When MgIr3B2 (space group P6/mmm) is calculated with r2SCAN, the Drude plasma frequency is 4.74 eV, the rms electron group velocity at E$_{F}$ is 8.07 ×10⁵ m/s, the λ × ρ$_{0}$ is 18.2 ×10⁻¹⁶ Ω m², the minimum unscreened plasma frequency is 4.72 eV, the ω$_{p}$,max is 4.75 eV and the ρλ product along the best axis is 16.8 ×10⁻¹⁶ Ω m². We ran r2SCAN on Y$_{2}$MoCoSi$_{2}$C (space group Cm) and found that its Drude plasma frequency is 2.46 eV, its rms electron group velocity at E$_{F}$ is 2.48 ×10⁵ m/s, its λ × ρ$_{0}$ is 21.3 ×10⁻¹⁶ Ω m², its minimum unscreened plasma frequency is 2.30 eV, its ω$_{p}$,max is 2.58 eV and its ρλ product along the best axis is 19.9 ×10⁻¹⁶ Ω m².